[r2SCAN+rVV10] SiH2(NEt2)2 adsorbed on Ru(0001), with a full layer of H in fcc hollows, undissociated, 0.63 molecules/nm² (remark: not checked against measurements; at best metastable, as a reacted form is lower in r2SCAN+rVV10): adsorption energy (negative if bound) = -1.00 eV
[rev-vdW-DF2] H₂(ads) on O-precovered Mo(110) with an O areal density of 8.0 × 10^14 cm⁻², lateral cell area: 1.12 nm² (remark: this method missed its lab check on clean surfaces): adsorption energy (negative if bound) = -0.07 eV
[rev-vdW-DF2] Ti(OMe)4 adsorbed on TiN(111), with a full layer of NH in the places of the next N, undissociated, 1.08 molecules/nm² (remark: not checked against measurements; an idealized termination; counts from the monomer, though the vapour can be largely dimers): adsorption energy (negative if bound) = -0.60 eV
[rev-vdW-DF2//r2SCAN+rVV10] Ti(OiPr)4 adsorbed on hydroxylated monoclinic HfO2(-111), with 2.3 terminal OH and 2.3 bridging OH per nm², undissociated, 0.57 molecules/nm² (remark: not checked against measurements): adsorption energy (negative if bound) = -2.66 eV
[RPBE//rev-vdW-DF2] Ni(CO)4 adsorbed on Al/Ni-terminated NiAl(110) precovered with 6.4 CO per nm², 0.94 nm² cell (remark: the same calculation in rev-vdW-DF2 missed its lab check on clean surfaces): adsorption energy (negative if bound) = 0.29 eV
[rev-vdW-DF2] HBr on bare C54-phase TiSi₂(001), undissociated, 0.64 molecules/nm² (remark: not checked against measurements; the thin slab distorts; the surface is metastable, as it has a lower form; at best metastable, as a reacted form is lower in r2SCAN+rVV10): adsorption energy (negative if bound) = -0.57 eV
[HSE06-D3//r2SCAN+rVV10] SiMe4 adsorbed on β-Si3N4(0001) with 6.0 OH and 6.0 NH per nm², undissociated, 0.67 molecules/nm² (remark: not checked against measurements; the surface is metastable, as it has a lower form): adsorption energy (negative if bound) = -0.43 eV
[r2SCAN+rVV10//rev-vdW-DF2] AlCl₃ on W(110) (remark: the same calculation in rev-vdW-DF2 missed its lab check; some starts fell apart, so it may be short-lived): adsorption energy (negative if bound) = -2.73 eV, formation energy (against Al(s), HCl(g) and H2(g)) = -5.86 eV
[RPBE-D3//r2SCAN+rVV10] acetylacetone (enol) adsorbed on bare hexagonal La2O3(0001), coverage 0.83 per nm², intact (remark: at best metastable, as a reacted form is lower in r2SCAN+rVV10): adsorption energy (negative if bound) = -0.79 eV
[r2SCAN+rVV10] MeCHO adsorbed on amorphous SiO2 with 2.1 OSiMe3 and 2.1 OH per nm², coverage 0.69 per nm², intact (remark: not checked against measurements; distant slab atoms move, so it may depend on the cell's size; one small patch, and a learned potential made the glass; the surface is metastable, as it has a lower form; at best metastable, as a reacted form is lower in r2SCAN+rVV10): adsorption energy (negative if bound) = -0.62 eV
[rev-vdW-DF2] MoCl₅ on clean Rh(111), undissociated, 1.01 molecules/nm² (remark: the same calculation in r2SCAN+rVV10 missed its lab check; the clean slab may have lower forms): adsorption energy (negative if bound) = -4.40 eV
[rev-vdW-DF2] Ir(acac)(CO)2 adsorbed on Ir(211), acac: acetylacetonate (remark: this method missed its lab check): adsorption energy (negative if bound) = -4.36 eV, formation energy (against Ir(s), CH4(g), H2O(g) and H2(g)) = 5.38 eV
[rev-vdW-DF2//r2SCAN+rVV10] H2O2 adsorbed on fluorinated β-Ga2O3(010), with 2.9 terminal F and 8.7 bridging F per nm², coverage 0.73 per nm², intact (remark: not checked against measurements; the surface is metastable, as it has a lower form; a bond of the surface opens): adsorption energy (negative if bound) = -1.37 eV
[r2SCAN+rVV10] ZnMe2 adsorbed on Si(100)-(2×1), with one Cl on each dimer atom, undissociated, 0.85 molecules/nm² (remark: not checked against measurements; at best metastable, as a reacted form is lower in r2SCAN+rVV10): adsorption energy (negative if bound) = -0.30 eV
[vdW-DF2] HfCp2Cl2 adsorbed on bare Co(0001), undissociated, 1.19 molecules/nm² (remark: the same calculation in r2SCAN+rVV10 missed its lab check): adsorption energy (negative if bound) = -0.61 eV
[RPBE-D3//r2SCAN+rVV10] NH₃ on chlorinated rutile TiO₂(110) (2.6 terminal Cl and 2.6 bridging Cl per nm²), undissociated, 0.87 molecules/nm² (remark: not checked against measurements; depends on the slab's thickness): adsorption energy (negative if bound) = -1.40 eV
[r2SCAN+rVV10] SiH₂ on the bare RuAl(110) surface, undissociated, 1.00 molecules/nm² (remark: this method missed its lab check; at best metastable, as a reacted form is lower in r2SCAN+rVV10): adsorption energy (negative if bound) = -4.34 eV
[rev-vdW-DF2] SiH₃Cl(ads) on CoSi(100) with Co/Si termination (remark: this method missed its lab check): adsorption energy (negative if bound) = -1.57 eV, formation energy (against SiH4(g), HCl(g) and H2(g)) = -2.32 eV
[RPBE//rev-vdW-DF2] MoF6 adsorbed on Si-terminated hexagonal MoSi2(10-11) (remark: the same calculation in rev-vdW-DF2 missed its lab check; the surface itself rearranges): adsorption energy (negative if bound) = -0.95 eV, formation energy (against Mo(s), HF(g) and H2(g)) = -2.08 eV
[RPBE-D3//r2SCAN+rVV10] AlHMe2 adsorbed on a free monolayer of MoS2, undissociated, 0.72 molecules/nm² (remark: not checked against measurements; counts from the monomer, though the vapour can be largely dimers): adsorption energy (negative if bound) = -0.62 eV
[HSE06-D3//r2SCAN+rVV10] H2Se adsorbed on hydroxylated monoclinic ZrO2(-111), with 4.5 bridging OH per nm², coverage 0.75 per nm², intact (remark: not checked against measurements; at best metastable, as a reacted form is lower in r2SCAN+rVV10): adsorption energy (negative if bound) = -0.79 eV
[r2SCAN+rVV10] PhSH adsorbed on diamond(100)-(2×1), with one H on each dimer atom, undissociated, 0.99 molecules/nm² (remark: not checked against measurements): adsorption energy (negative if bound) = -0.52 eV
[RPBE//rev-vdW-DF2] HI adsorbed on Si-terminated Mo5Si3(110) (remark: the same calculation in rev-vdW-DF2 missed its lab check; some starts fell apart, so it may be short-lived): adsorption energy (negative if bound) = 0.12 eV
[rev-vdW-DF2//r2SCAN+rVV10] MeOH adsorbed on fluorinated α-Al2O3(0001), with 15.3 bridging F per nm², undissociated, 0.73 molecules/nm² (remark: not checked against measurements): adsorption energy (negative if bound) = -0.19 eV
[ωB97M-V//r2SCAN+rVV10] AlMe2Cl adsorbed on zinc-blende ZnS(110), with one H2S for each top Zn, a third of them split into SH and H, coverage 0.82 per nm², intact (remark: not checked against measurements; counts from the monomer, though the vapour can be largely dimers): adsorption energy (negative if bound) = -1.34 eV
[r2SCAN+rVV10] SiH₂I₂ on suspended monolayer hexagonal BN, undissociated, 0.74 molecules/nm² (remark: not checked against measurements): adsorption energy (negative if bound) = -0.39 eV